Calculated properties

HSE06+D3 run on W4Mo3Se24S14 in P3 finished: volume = 26 Å³/atom
HSE run on SrV2O5 (strontium vanadium oxide) in Pmmn, no. 59 finished: calculated least direct gap = 3.37 eV, density = 4.15 g/cm³, energy above competing phases = -14 meV/atom
r²SCAN run on inverse Heusler Fe2NiSi finished: density = 7.41 g/cm³, energy above competing phases = 13 meV/atom, cohesive energy = 4.97 eV/atom, states at Fermi level = 0.43 per eV per atom
r²SCAN run on Al3NbN4 (aluminum niobium nitride) in P6_3/mmc, no. 194 finished: density = 5.39 g/cm³, energy above competing phases = 130 meV/atom, cohesive energy = 5.97 eV/atom
RPBE run on CuSn2As3 (copper tin arsenide) in Cmc2_1, no. 36, (010) face (remark: relaxed again to a volume 9% larger than its try's) finished: adsorption energy of H by RPBE = 0.19 eV, adsorption energy of OH by RPBE = 0.74 eV, adsorption energy of H less that of OH by RPBE = -0.55 eV
r²SCAN run on SrB2O3F2 in P21 finished: density = 4.10 g/cm³, energy above competing phases = 9 meV/atom, cohesive energy = 6.25 eV/atom
r²SCAN run on intermetallic Zr4TiAgIn2 in I4/mcm, no. 140 finished: bulk modulus = 105 GPa
r²SCAN+rVV10 run on W2TeSe2S(01-13) slab in P3m1, no. 156 (remark: may be polar) finished: surface energy = 1.0 J/m2
HSE run on kusachiite (Bi2CuO4) finished: calculated band gap = 3.1 eV; vs measured: band gap 1.7 eV
G₀W₀@r²SCAN (with r²SCAN's spin-orbit coupling added) run on chalcopyrite BeGeP2 finished: calculated least direct gap by G0W0 with spin-orbit coupling = 2.08 eV, calculated excess of the least direct gap over the band gap by G0W0 with spin-orbit coupling = 0.29 eV
r²SCAN run on Na2CaSi3B3 in P63/mcm finished: density = 2.38 g/cm³, energy above competing phases = 109 meV/atom, cohesive energy = 4.27 eV/atom, states at Fermi level = 0.16 per eV per atom
r²SCAN run on KSc8Co6Te2 (potassium scandium cobalt telluride) in P4/mmm, no. 123 (remark: the magnetic order is undecided) finished: net moment = 0.1 μB/atom
r²SCAN run on ZrGeO4 in I4_1/a, no. 88 finished: mean surface energy of the equilibrium shape = 1.41 J/m², share of the equilibrium shape on its main form of face = 37 %, flatness of the equilibrium shape = 1.33, elongation of the equilibrium shape = 1, sphericity of the equilibrium shape = 0.95, formation energy of a 5 nm particle = -2.684 eV per atom
r²SCAN run on Hf3Ti3C5O(131) slab in Cm, no. 8 finished: surface energy = 1.7 J/m2
r²SCAN, against HSE06's band edges run on AgAlSi2As4 in I-4, interstitial H finished: defect's donor level, below the conduction-band bottom = 0.59 eV, defect's acceptor level, above the valence-band top = 0.84 eV, defect's deepest level, from the nearer band edge = 0.59 eV, formation energy of interstitial H⁺ at the valence-band top, from H2 gas = 0.95 eV
r²SCAN+rVV10 run on AuAlS2 (gold aluminum sulfide) in R-3m, no. 166, (01-12) face finished: ionization energy = 6.3 eV
r²SCAN run on intermetallic Ba2Ru3Ga8 in Cmmm, no. 65 finished: density = 6.70 g/cm³, cohesive energy = 3.92 eV/atom, states at Fermi level = 0.466 per eV per atom
r²SCAN run on intermetallic Pd7Tl(116) slab in P4/mmm, no. 123 finished: adsorption energy of whole H2O in r2SCAN = -0.51 eV
r²SCAN run on TaW8 in I4/mmm finished: density = 18.91 g/cm³, energy above competing phases = 0 meV/atom, cohesive energy = 8.02 eV/atom, states at Fermi level = 0.35 per eV per atom
G₀W₀@r²SCAN (with r²SCAN's spin-orbit coupling added) run on ScI4 (scandium iodide) in P-1, no. 2 finished: calculated least direct gap by G0W0 with spin-orbit coupling = 2.72 eV, calculated excess of the least direct gap over the band gap by G0W0 with spin-orbit coupling = 0.05 eV
r²SCAN+rVV10 run on CdIn3SbTe4 in Pa-3 finished: shear modulus = 9 GPa, Young's modulus = 24 GPa
r²SCAN+rVV10 run on RbPt2IrSe6 in P-31m finished: mean surface energy of the equilibrium shape = 0.46 J/m², share of the equilibrium shape on its main form of face = 49 %, flatness of the equilibrium shape = 2.87, elongation of the equilibrium shape = 1, sphericity of the equilibrium shape = 0.78, formation energy of a 5 nm particle = -0.464 eV per atom
RPBE run on YGe3 in Cmcm, (010) surface, slab: large finished: adsorption energy of O by RPBE = -1.71 eV
r²SCAN run on CuCo5Se8 in F-43m finished: density = 6.65 g/cm³, energy above competing phases = -1 meV/atom, cohesive energy = 3.76 eV/atom, states at Fermi level = 0.26 per eV per atom
r²SCAN run on PbYO (lead yttrium oxide) in P4/nmm, no. 129 finished: energy above competing phases = 6 meV/atom, states at Fermi level = 0.18 per eV per atom
r²SCAN run on Cu11Se6 (copper selenide) in P-1, no. 2 finished: energy of formation = -0.2 eV/atom
r²SCAN run on intermetallic NaNi28Zn22Ga5 in C2/m, no. 12 finished: shear modulus = 69 GPa, Young's modulus = 181 GPa
r²SCAN run on orthorhombic Mn2B(011) slab finished: surface energy = 2.4 J/m2
r²SCAN run on intermetallic Fe2Al in P-3m1, no. 164 finished: calculated band gap = 0.0 eV
r²SCAN run on Ag2SnF8 (silver tin fluoride) in C2/m, no. 12 finished: largest atomic moment = 0.54 μB, magnetisation = 0.00 T, lead of parallel spins over the best other order = -4 meV per magnetic atom
a search for surface states (r²SCAN) run on In4(P2O7)3 in C2, no. 5 finished: calculated part of the gap that surface states fill = 2.12 eV, calculated reach of filled surface states into the gap = 1.42 eV, calculated reach of empty surface states into the gap = 0.70 eV
r²SCAN run on intermetallic CuAg5 in P4/mmm, no. 123 finished: energy of formation = 0.0 eV/atom